{"compound": "LaBiAl2O6", "space_group": "Fm-3m", "system": "on the lattice of LaYAl2O6", "method": "PBE", "calculated E_g (direct) [eV]": 2.158}
{"compound": "La3Ti2N3O4", "space_group": "I-4m2", "system": "-4.5% biaxial strain in the (001) plane", "method": "PBE0", "calculated E_g (direct) [eV]": 3.062}
{"compound": "Sr₂HfZrO₆", "space_group": "Fm-3m", "method": "LAK", "calculated E_g (direct) [eV]": 4.296}
{"compound": "Sr₃ZrTi₂O₉", "space_group": "P4/mmm", "system": "constrained to the Ba₃ZrTi₂O₉ lattice", "method": "PBE0", "calculated E_g (direct) [eV]": 4.197}